Simulation summary

GaTeCl, Si incorporated on the Ga sublattice in a sheet, 1 in 12 by r²SCAN (remark: doubtful) -> CBM depth below vacuum 4.61 eV
(11-20)-oriented ordered Si0.5Ge0.25Sn0.25 surface (space group P3m1), 8.1 Å film, hydrogen-capped by GGA-PBE -> CBM depth below vacuum 3.20 eV
lonsdaleite (C) (space group P63/mmc), (10-11) surface, 4.8 Å film, hydrogen-capped by r²SCAN -> CBM depth below vacuum 0.47 eV
BiSbS3 (space group R3m), 2D sheet, 2 layers by PBE+D3(BJ) (remark: doubtful) -> CBM depth below vacuum 5.18 eV
beta-GaS (space group P63/mmc), sheet, 4 layers by revPBE+D3(BJ) -> CBM depth below vacuum 3.78 eV
CaYAsS (space group P4/mmm), (110) surface, 5.7 Å film by revPBE -> CBM depth below vacuum 3.29 eV
(001)-oriented m-ZrO2 surface, 7.8 Å film by GGA-PBE -> CBM depth below vacuum 3.13 eV [measured: ZrO2 (phase not stated): electron affinity 2.5 eV]
WSSe (space group P3m1), 2D sheet, 3 layers by HSE06@PBE (remark: doubtful) -> CBM depth below vacuum 3.63 eV
(11-20)-oriented ordered Mg0.5Zn0.5O surface (space group R3m), 6.5 Å film by PBE+D3(BJ) -> CBM depth below vacuum 3.08 eV
tetragonal SnO, 2D sheet, 3 layers by r2SCAN+D3(BJ) -> CBM depth below vacuum 3.78 eV [measured: SnO (P4/nmm): electron affinity 3.8 eV (printed film about 4 nm thick, UPS)]
GeSnO4 (space group Cmmm), (010) surface, 10.0 Å film by HSE06@PBE -> CBM depth below vacuum 6.29 eV
InAs (indium arsenide), film, in (10-10) orientation,, about 8 Å thick by GGA-PBE -> CBM depth below vacuum 4.14 eV